tetragonal Ti2RuNiBi2 (No. 122) / MACE-MPA-0 (machine-learned potential) / elastic constant C44: 24.94 GPa / Poisson's ratio (Hill average): 0.375 / longitudinal speed of sound in a polycrystal: 4.155 km/s / transverse speed of sound in a polycrystal: 1.857 km/s / elastic Debye temperature: 231.0 K
tetragonal IrNi12Ga3 (No. 123) / MACE-MPA-0 (machine-learned potential) / elastic constant C44: 114.8 GPa / Poisson's ratio (Hill average): 0.309 / longitudinal speed of sound in a polycrystal: 5.463 km/s / transverse speed of sound in a polycrystal: 2.872 km/s / elastic Debye temperature: 422.7 K
trigonal CaTiN2O8 (No. 147) / MACE-MPA-0 (machine-learned potential) / elastic constant C44: 19.73 GPa / Poisson's ratio (Hill average): 0.314 / longitudinal speed of sound in a polycrystal: 5.976 km/s / transverse speed of sound in a polycrystal: 3.111 km/s / elastic Debye temperature: 470.6 K
rhombohedral Mn2Co4Pd (No. 160) / MACE-MPA-0 (machine-learned potential) / elastic constant C44: 65.14 GPa / Poisson's ratio (Hill average): 0.270 / longitudinal speed of sound in a polycrystal: 5.126 km/s / transverse speed of sound in a polycrystal: 2.880 km/s / elastic Debye temperature: 419.2 K
tetragonal YSc4Pt5 (No. 123) / MACE-MPA-0 (machine-learned potential) / elastic constant C44: 45.17 GPa / Poisson's ratio (Hill average): 0.361 / longitudinal speed of sound in a polycrystal: 4.005 km/s / transverse speed of sound in a polycrystal: 1.869 km/s / elastic Debye temperature: 236.6 K
Cu2AlInO4 (R-3m), on the lattice of Cu2InGaO4 / SevenNet-l3i5 (machine-learned potential) / elastic constant C44: 30.25 GPa / Poisson's ratio (Hill average): 0.348 / longitudinal speed of sound in a polycrystal: 5.791 km/s / transverse speed of sound in a polycrystal: 2.798 km/s / elastic Debye temperature: 400.7 K
hexagonal Co12Ag3Pd (No. 187) / EAM (force field) / elastic constant C44: 49.17 GPa / Poisson's ratio (Hill average): 0.353 / longitudinal speed of sound in a polycrystal: 4.984 km/s / transverse speed of sound in a polycrystal: 2.378 km/s / elastic Debye temperature: 341.9 K
tetragonal Fe5Pt4Ni (No. 123) / EAM (force field) / elastic constant C44: 92.67 GPa / Poisson's ratio (Hill average): 0.375 / longitudinal speed of sound in a polycrystal: 4.213 km/s / transverse speed of sound in a polycrystal: 1.883 km/s / elastic Debye temperature: 272.8 K